First-principles data

According to PBE+D3(BJ), SiO2 (P6222) (at 4 GPa) has an enthalpy difference with respect to the P63/mmc structure of -113.7 meV/atom.
According to DFT (PBE), GaN (under an applied pressure of 1.5 GPa) (remark: doubtful: it includes the strain energy of another functional's geometry) has an enthalpy difference with respect to the P63/mmc structure of -409.5 meV/atom.
According to r2SCAN meta-GGA, HfN (P63/mmc) (at 5 GPa, started as NiAs type) (remark: doubtful: it includes the strain energy of another functional's geometry) has an enthalpy difference with respect to the P63/mmc structure of 354.2 meV/atom.